r²SCAN run on FeIr intermetallic (space group Cm, monoclinic) finished: elastic constant (C11) = 411 GPa, elastic constant (C12) = 156 GPa, elastic constant (C13) = 164 GPa, elastic constant (C22) = 376 GPa, elastic constant (C23) = 161 GPa, elastic constant (C33) = 379 GPa
r2SCAN+rVV10 run on CsAgSnCl6 (space group P312) finished: electron mass (in the ab plane) = 2.0 m_e, electron mass (along c) = 1.2 m_e